DFT results

[DFT-HSE06] ScPbIO6 (P312): electron effective mass m* = 0.70 m_0
[TASK] CuAl2PS2 (I-4m2): electron effective mass m* = 0.49 m_0
[DFT-r2SCAN] Mg5ZnSe3Te3 (P3m1): electron effective mass m* = 0.20 m_0
[GLLB-SC] Cd2GeSe4 (I-42m): electron effective mass m* = 0.19 m_0
[DFT-HSE06] BaSnF6 (Fm-3m), -1.6% biaxial strain in the (111) plane: electron effective mass m* = 0.68 m_0
[DFT (LDA)] ScSbSe3, free-standing 2D crystal, strained +0.8% along both in-plane axes: electron effective mass m* = 0.19 m_0
[DFT-r2SCAN] C4H6O2 (Fdd2), at 8 GPa: electron effective mass m* = 1.40 m_0
[TASK] Cu3PSSe3 (Cm): electron effective mass m* = 0.39 m_0